Computed values

With LDA (VWN), we obtain for TiSiO$_4$ (Cmmm, no. 65) an electron band mass of 0.82 m0.
Calculations on Ta$_3$B$_2$ (P4/mbm, no. 127) with AM05 yield a computed E$_g$ of 0.00 eV.
With LDA, we obtain for HfNiAl (P$\bar{6}$2m, no. 189) (-3.6% strain applied along the [1$\bar{1}$00] axis) a D(E) averaged from about 0.2 eV below to about 0.2 eV above E$_F$ of 0.528 states/eV per atom.
Calculations on CrAl$_4$ (I4/m, no. 87) (spin-restricted) with LDA yield a D(E) averaged from about 0.4 eV below to about 0.4 eV above E$_F$ of 0.569 states/eV per atom.
With PET-MAD-S 1.6 (machine-learned potential), we obtain for Cd$_3$Zn$_3$S$_2$Se$_4$ (P3m1, no. 156) (remark: without LO-TO splitting) a highest phonon wavenumber at q = 0 (without LO–TO splitting) of 320 1/cm.
With mBEEF, we obtain for Fe$_3$Ni (Immm, no. 71) a D(E) averaged from about 0.2 eV below to about 0.2 eV above E$_F$ of 0.768 states/eV per atom, a mean Fermi velocity ⟨v$_F$⟩ of 3.419 10⁵ m/s, a spin polarization near the Fermi level of -63.72 % and a largest local magnetic moment (spin contribution) of 2.805 μ_B.
With HSE06, we obtain for Au$_5$AgSb (P4/mmm, no. 123) (remark: doubtful: it includes the strain energy of another functional's geometry) an E$_f$ of 0.03 eV per atom.
With r2SCAN, we obtain for Al$_4$BP$_5$ (I$\bar{4}$m2, no. 119) a hole effective mass m$_h$* harmonically averaged over directions of 0.373 m0, a shear modulus (VRH average) of 58.97 GPa, a Young's modulus (Voigt–Reuss–Hill average) of 147.7 GPa, an elastic modulus C$_{11}$ of 182.3 GPa and an elastic modulus C$_{12}$ of 36.03 GPa.